DFT results

Q: What does TM give for a (001) slab of PdIn [P2_13, no. 198] (film 5.2 angstroms in thickness) (remark: doubtful)?
A: The density of states within about 0.2 eV of the Fermi energy is 0.540 states/eV per atom.

Task: estimate the OFR2 result for PdZn3 [Pm-3m, no. 221].
Answer: density of states within about 0.2 eV of the Fermi energy 0.284 states/eV per atom and average band velocity magnitude at EF 11.78 10⁵ m/s